Calculated properties

crystal & space group & case & theory & remark & A$_{iso}$(²⁵Mg) [MHz] & b(²⁵Mg) = (A∥ − a)/2 [MHz] \\
\hline
cubic magnesium oxide & Fm-3m & Sc$_\text{Mg}$–V$_\text{O}$, charge 0, spin 1/2, about C2v symmetry, nucleus: Mg with 5 O at 2.10 to 2.12 Å, 4.08 Å from the atom with the most spin & r²SCAN on HSE06 geometries & the isotropic part lacks core polarization & 8.22 & 0.42 \\